Simulation summary

At the r2SCAN+rVV10 level, a T-phase (P42/nmc) ZrO2 (100) film with 8 layers of metal ions and vacuum on both sides (orientation given for a 3.6 × 3.6 × 5.2 Å bulk cell, excess oxygen bound as peroxide, 3 O per 37 Å² cell on each surface) (remark: not checked against measurements; only metastable; rough) shows a triplet energy relative to the singlet of 3.4 eV.
According to r2SCAN+rVV10, a free-standing (110) film of 8 cation layers cut from polar orthorhombic (Pca21) HfO2 (polar axis c, with 3 × (O added as a peroxide) on each face per 36 Å² cell) (remark: not checked against measurements; rough) has a triplet energy relative to the singlet of 3.4 eV.
At the r2SCAN+rVV10 level, a free-standing (0001) film of 4 cation layers cut from wurtzite (P63mc) ZnO (2×2 cell, with 1 × (O²⁻ added on the positive face and O²⁻ taken off on the negative face) per 36 Å² cell) (remark: not checked against measurements; rough) shows a triplet energy relative to the singlet of 2.1 eV.